(0001)-oriented wurtzite-phase ZnO, surface-hydroxylated to 5.6 bridging OH groups/nm², O atom (in C2F3O2; bonded to C, and to Zn of the surface; one of 2 alike) of the adsorbed product of the step OH* + CF3COOH → O2CCF3* + H2O, θ = 0.92 nm⁻² | r²SCAN ΔSCF on r²SCAN+rVV10 geometries (remark: its lab check passed, but had no case like this; the slab has an unscreened polarization field; the product may have lower forms) | core-hole screening contribution to the O 1s BE shift relative to the substrate signal: 1.25 eV